| Compound | System | Functional | Remark | Result |
|---|---|---|---|---|
| CH3NC adsorbed on Mo(321) | - | r2SCAN+rVV10//rev-vdW-DF2 | the same calculation in rev-vdW-DF2 missed its lab check | formation energy (against CH4(g), NH3(g) and H2(g)) 1.30 eV |
| CH₂C/Cu(111) adsorption system | - | rev-vdW-DF2 | this method missed its lab check | formation energy (against CH4(g) and H2(g)) 3.33 eV |
| O₂ molecule at an interstitial site in amorphous InGaZnO with an In:Ga:Zn ratio of 1:4:1 | EF = E_CBM, with respect to O₂(g), site bordering a void, geometry at charge 0: spin-triplet O₂, both O atoms without metal bonds | HSE06 (relaxed in HSE06) | a learned potential made the glass; not checked against measurements, and a related check on crystals missed; without dispersion; one site in one model | formation energy (charge 0) 1.36 eV; formation energy (charge -1) 0.62 eV; formation energy (charge -2) -0.11 eV |
| CNC(CH3)NC adsorbed on Rh(111) | - | optB88-vdW//rev-vdW-DF2 | the same calculation in rev-vdW-DF2 missed its lab check | formation energy (against CH4(g), NH3(g) and H2(g)) 4.63 eV |
| CH3CHCH adsorbed on Si-terminated C54-TiSi2(111) | - | r2SCAN+rVV10//rev-vdW-DF2 | the same calculation in rev-vdW-DF2 missed its lab check | formation energy (against CH4(g) and H2(g)) 2.62 eV |
| interstitial F in amorphous In-Zn-O with an In/Zn atomic ratio of 2/1 | fluoride site at q = -1, bond lengths F–In 2.13 Å, F–Zn 2.25 and 2.30 Å, Fermi level at the CBM, relative to ½F₂ | r2SCAN meta-GGA | a learned potential made the glass; not checked against measurements; one site in one model | formation energy (charge -1) -2.95 eV |
| F on O's site in amorphous In-Ga-Zn oxide (In:Ga:Zn = 1:3:2) | at an O site originally bonded to Ga at 1.86 Å, Ga at 1.89 Å, In at 2.19 Å, Fermi level at the conduction band minimum, against ½F2 and ½O2 | HSE06 hybrid DFT | a learned potential made the glass; not checked against measurements; one site in one model | formation energy (charge +1) -0.20 eV |
| interstitial O in amorphous In-Ga oxide (In:Ga = 1:1) | at a site where it rests at charge 0 as a peroxide ion, with O bonded to Ga at 1.90 Å, In at 2.43 Å, and O bonded to In at 2.12 Å, In at 2.14 Å, Fermi level at the conduction band minimum, against ½O2 | HSE06 hybrid DFT | a learned potential made the glass; not checked against measurements, and a related check on crystals missed; a single hole may be bound too weakly; one site in one model | formation energy (charge -1) 0.71 eV |
| C adatom on Ru(0001) precovered with 5.9 I atoms per nm² | slab cell with a surface area of 1.02 nm² | RPBE//rev-vdW-DF2 | the same calculation in rev-vdW-DF2 missed its lab check on clean surfaces | formation energy (against CH4(g) and H2(g)) 2.19 eV; change in adsorption energy from the clean surface (positive if weaker) 0.73 eV |
| near-interface oxygen vacancy at Al₂O₃/4H-SiC(0001) | 3.1 Å into the amorphous Al2O3 from interface 2, the C face, (000-1), of 4H-SiC against Al2O3, at a site bonded to 3 Al, Fermi level at the VBM of 4H-SiC, against O2 molecules | HSE06 hybrid DFT | one site in one model; a nearby site is lower; a lower state of another sort isn't counted; not checked against measurements | formation energy (charge 0) 5.46 eV |
| CH₃N(C)CH/Ni(111) adsorption system | - | rev-vdW-DF2 | this method missed its lab check | formation energy (against CH4(g), NH3(g) and H2(g)) 3.97 eV |
| CH₂C(O)O/Pt(111) adsorption system | - | rev-vdW-DF2 | this method missed its lab check | formation energy (against CH4(g), H2O(g) and H2(g)) 3.04 eV |
| cyclo[CH(SiH)CHCHCHCH] adsorbed on Sc/Si-terminated ScSi(010) (axes c < a < b) | - | RPBE//rev-vdW-DF2 | the same calculation in rev-vdW-DF2 missed its lab check; the program warned about an electronic state | formation energy (against SiH4(g), CH4(g) and H2(g)) 6.27 eV |
| CH₃N(CH₃)CH₂CN(CH₃)CH₃ adsorbed on NiAl(110) exposing both Al and Ni atoms | - | RPBE//rev-vdW-DF2 | the same calculation in rev-vdW-DF2 missed its lab check | formation energy (against CH4(g), NH3(g) and H2(g)) 8.54 eV |
| interstitial O in amorphous InGaZnO4 | at a site where it rests at charge 0 as a peroxide ion, with O bonded to Ga at 1.94 Å, Ga at 2.32 Å, and O bonded to Ga at 1.89 Å, Zn at 2.27 Å, Zn at 2.36 Å, Fermi level at the conduction band minimum, against ½O2 | DD-PBE0 | a learned potential made the glass; not checked against measurements, and a related check on crystals missed; a single hole may be bound too weakly; one site in one model | formation energy (charge -1) 0.19 eV |
| N_O defect in a-In-Ga-Zn-O with a cation ratio of In:Ga:Zn = 10:1:1 | mean across sites, EF at CBM, reservoirs ½N₂ and ½O₂ | HSE06 hybrid DFT | a learned potential made the glass; not checked against measurements, and a related check on crystals missed | formation energy (charge +1) 5.05 eV; formation energy (charge -1) 4.30 eV |